According to rev-vdW-DF2//r2SCAN+rVV10, the etch step (*Ge)SiHCl2 + H2O(g) → *GeH + SiHCl2(OH)(g) (H2O breaking the last Si-Ge back bond) on hydrogen-terminated germanium (111) with one Ge-H bond per top-layer atom (1.25 nm² surface cell) (remark: r2SCAN+rVV10 missed its lab check on barriers) has a reaction barrier measured from the adsorbed initial state of 1.20 eV, a barrier height relative to the separated reactants of 1.02 eV, an energy barrier for the back reaction from the adsorbed product complex of 1.71 eV and an overall activation barrier including desorption (largest uphill energy difference from any state to a later one) of 1.20 eV.